DFT results

Crystal; System; Functional; Remark; Solute segregation energy, referenced to a substitutional site in bulk NiAl (negative values favour segregation) [eV]
S substituting for Ni at the Σ5 (310)[001] symmetric tilt grain boundary in NiAl with the CsCl structure; substitutional at the most compressed Ni site, one solute per 0.78 nm²; DFT (r2SCAN); "not checked against measurements; the solute relaxes over 1 Å off that site"; -0.97